Computed values

- In<sub>6</sub>Sn in R-3, No. 148: r2SCAN mean Bader basin volume (In) 26.5 Å³, mean Bader basin volume (Sn) 29.3 Å³
- Ni<sub>3</sub>Zn<sub>2</sub>In in P4/mmm, No. 123: r2SCAN mean Bader basin volume (Ni) 12.6 Å³, mean Bader basin volume (Zn) 11.4 Å³, mean Bader basin volume (In) 15.9 Å³
- Er<sub>10</sub>Mn<sub>13</sub>C<sub>18</sub> in I-43m, No. 217: r2SCAN mean Bader basin volume (Er) 13.6 Å³, mean Bader basin volume (Mn) 11.2 Å³, mean Bader basin volume (C) 12.7 Å³
- La<sub>3</sub>Pt<sub>8</sub>In in R3m, No. 160: r2SCAN mean Bader basin volume (La) 19.4 Å³, mean Bader basin volume (Pt) 19.7 Å³, mean Bader basin volume (In) 18.9 Å³
- SrTa<sub>2</sub>N<sub>4</sub> in Cmcm, No. 63: r2SCAN mean Bader basin volume (Sr) 14.7 Å³, mean Bader basin volume (Ta) 10.1 Å³, mean Bader basin volume (N) 13.2 Å³
- Tb<sub>2</sub>Te<sub>4</sub>O<sub>11</sub> in C2/c, No. 15: r2SCAN mean Bader basin volume (Tb) 13.3 Å³, mean Bader basin volume (Te) 17.5 Å³, mean Bader basin volume (O) 13.8 Å³
- C<sub>7</sub>H<sub>6</sub>ClNO<sub>3</sub>S in P2<sub>1</sub>/c, No. 14: r2SCAN+rVV10 mean Bader basin volume (C) 10.6 Å³, mean Bader basin volume (H) 5.6 Å³, mean Bader basin volume (O) 15.8 Å³, mean Bader basin volume (N) 6.5 Å³, mean Bader basin volume (S) 15.2 Å³, mean Bader basin volume (Cl) 30.7 Å³
- Ti<sub>2</sub>Zn in Cmcm, No. 63: r2SCAN mean Bader basin volume (Ti) 14.1 Å³, mean Bader basin volume (Zn) 20.1 Å³
- Ti<sub>2</sub>Mn<sub>12</sub>P<sub>7</sub> in P-6, No. 174: r2SCAN mean Bader basin volume (Ti) 10.4 Å³, mean Bader basin volume (Mn) 10.5 Å³, mean Bader basin volume (P) 16.5 Å³
- Ac<sub>2</sub>CdRuO<sub>6</sub> in P2<sub>1</sub>/c, No. 14: r2SCAN mean Bader basin volume (Cd) 13.3 Å³, mean Bader basin volume (Ac) 20.8 Å³, mean Bader basin volume (Ru) 10.6 Å³, mean Bader basin volume (O) 12.8 Å³
- TiPd8In2 in C2/m: r2SCAN mean Bader basin volume (Ti) 9.8 Å³, mean Bader basin volume (Pd) 16.7 Å³, mean Bader basin volume (In) 15.1 Å³
- Au<sub>7</sub>Zn<sub>2</sub>Al in P3m1, No. 156: r2SCAN mean Bader basin volume (Au) 21.4 Å³, mean Bader basin volume (Zn) 11.1 Å³, mean Bader basin volume (Al) 6.3 Å³
- MgRuB in Fddd: r2SCAN mean Bader basin volume (Mg) 6.1 Å³, mean Bader basin volume (Ru) 21.4 Å³, mean Bader basin volume (B) 11.6 Å³
- CuNb(PO<sub>4</sub>)<sub>2</sub> in P2<sub>1</sub>/m, No. 11: r2SCAN mean Bader basin volume (Cu) 12.4 Å³, mean Bader basin volume (Nb) 9.8 Å³, mean Bader basin volume (P) 2.8 Å³, mean Bader basin volume (O) 15.2 Å³
- Ca2Pt4AuGa3 in P-4m2: r2SCAN mean Bader basin volume (Ca) 13.4 Å³, mean Bader basin volume (Pt) 24.4 Å³, mean Bader basin volume (Au) 21.8 Å³, mean Bader basin volume (Ga) 14.4 Å³
- TaP<sub>2</sub>NCl<sub>12</sub> in C2/c, No. 15: r2SCAN+rVV10 mean Bader basin volume (Ta) 10.7 Å³, mean Bader basin volume (P) 5.0 Å³, mean Bader basin volume (N) 17.7 Å³, mean Bader basin volume (Cl) 30.7 Å³
- SrMg<sub>9</sub>Ag<sub>3</sub> in C2/m, No. 12: r2SCAN mean Bader basin volume (Sr) 21.9 Å³, mean Bader basin volume (Mg) 13.6 Å³, mean Bader basin volume (Ag) 48.4 Å³
- CsTlZnI<sub>4</sub> in P2<sub>1</sub>/m, No. 11: r2SCAN+rVV10 mean Bader basin volume (Cs) 41.3 Å³, mean Bader basin volume (Tl) 32.9 Å³, mean Bader basin volume (Zn) 14.7 Å³, mean Bader basin volume (I) 50.0 Å³
- LaRhGeF in P4/nmm, No. 129: r2SCAN mean Bader basin volume (La) 20.3 Å³, mean Bader basin volume (Rh) 18.6 Å³, mean Bader basin volume (Ge) 20.4 Å³, mean Bader basin volume (F) 13.1 Å³
- Ca<sub>5</sub>PdO<sub>6</sub> in C2/m, No. 12: r2SCAN mean Bader basin volume (Ca) 11.3 Å³, mean Bader basin volume (Pd) 16.4 Å³, mean Bader basin volume (O) 14.5 Å³
- Cs<sub>2</sub>SiPo<sub>3</sub> in C2/m, No. 12: r2SCAN+rVV10 mean Bader basin volume (Cs) 41.8 Å³, mean Bader basin volume (Si) 20.3 Å³, mean Bader basin volume (Po) 56.1 Å³
- SrMgGaGe<sub>2</sub> in I-4m2, No. 119: r2SCAN mean Bader basin volume (Sr) 19.9 Å³, mean Bader basin volume (Mg) 6.6 Å³, mean Bader basin volume (Ga) 23.1 Å³, mean Bader basin volume (Ge) 31.1 Å³
- Ra2MgF6 in I4/mmm: r2SCAN mean Bader basin volume (Ra) 26.0 Å³, mean Bader basin volume (Mg) 4.5 Å³, mean Bader basin volume (F) 14.2 Å³
- Hf<sub>3</sub>Mn<sub>2</sub>In in P4/mmm, No. 123: r2SCAN mean Bader basin volume (Hf) 15.4 Å³, mean Bader basin volume (Mn) 17.7 Å³, mean Bader basin volume (In) 24.3 Å³
- Mg<sub>16</sub>VAl<sub>12</sub> in R3m, No. 160: r2SCAN mean Bader basin volume (Mg) 8.0 Å³, mean Bader basin volume (V) 20.8 Å³, mean Bader basin volume (Al) 34.6 Å³
- Cs2KAt3 in P-3m1: r2SCAN+rVV10 mean Bader basin volume (Cs) 42.8 Å³, mean Bader basin volume (K) 24.3 Å³, mean Bader basin volume (At) 70.3 Å³
- Y<sub>3</sub>Pd<sub>12</sub>Sn in P4/mmm, No. 123: r2SCAN mean Bader basin volume (Y) 13.2 Å³, mean Bader basin volume (Pd) 17.9 Å³, mean Bader basin volume (Sn) 15.5 Å³
- Mn<sub>2</sub>Co<sub>4</sub>GaAl in P4/mmm, No. 123: r2SCAN mean Bader basin volume (Mn) 10.4 Å³, mean Bader basin volume (Co) 13.4 Å³, mean Bader basin volume (Ga) 11.6 Å³, mean Bader basin volume (Al) 5.3 Å³
- EuSnI4 in P2/m: r2SCAN+rVV10 mean Bader basin volume (Eu) 22.1 Å³, mean Bader basin volume (Sn) 25.3 Å³, mean Bader basin volume (I) 50.9 Å³
- ZrTi<sub>2</sub>Ni<sub>4</sub>As<sub>4</sub> in Pm, No. 6: r2SCAN mean Bader basin volume (Zr) 13.2 Å³, mean Bader basin volume (Ti) 10.2 Å³, mean Bader basin volume (Ni) 12.7 Å³, mean Bader basin volume (As) 20.1 Å³
- BaPd<sub>3</sub>Cu<sub>2</sub> in P6/mmm, No. 191: r2SCAN mean Bader basin volume (Ba) 23.7 Å³, mean Bader basin volume (Pd) 19.4 Å³, mean Bader basin volume (Cu) 13.5 Å³
- SrTiAsF in P4/nmm, No. 129: r2SCAN mean Bader basin volume (Sr) 17.5 Å³, mean Bader basin volume (Ti) 13.5 Å³, mean Bader basin volume (As) 34.1 Å³, mean Bader basin volume (F) 14.3 Å³